DFT results

r2SCAN on r2SCAN+rVV10 geometries run on clean α-Al2O3(0001) slab, reacted SiCl2 (split into Si (on O) and 2 × Cl (on Al)), surface coverage 0.73 nm⁻² (remark: other products may be lower) finished: ΔE_vac (adsorbate-covered minus adsorbate-free surface) = 1.53 eV